Calculated properties

three-coordinated Si defect (2 × Si, 1 × O neighbors) near the interface of Si(001) with HfSiO4, 0.6 Å into the Si from interface 2, the lower (001) face of Si against HfSiO4, total charge 0, reaction: Si-H + HF → Si-F + H2 by HISS (remark: one path at one site in one model; an end point may not be fully relaxed; not checked against measurements) => final-state energy relative to the isolated neutral passivated site and gas-phase HF -0.90 eV, total-energy change from separated reactants to separated products -1.11 eV